DFT results

Compound; Case; Functional; Combined contribution of all aluminum atoms to the net spin magnetisation [electrons]; Combined contribution of all carbon atoms to the net spin magnetisation [electrons]; Combined contribution of all hafnium atoms to the net spin magnetisation [electrons]; Combined contribution of all oxygen atoms to the net spin magnetisation [electrons]
corundum (alumina); Hf_Al-C_O associate, charge state 0, total spin 1/2, approximate point group C1; r2SCAN on HSE06 geometries; 0.02; 0.74; 0.07; 0.17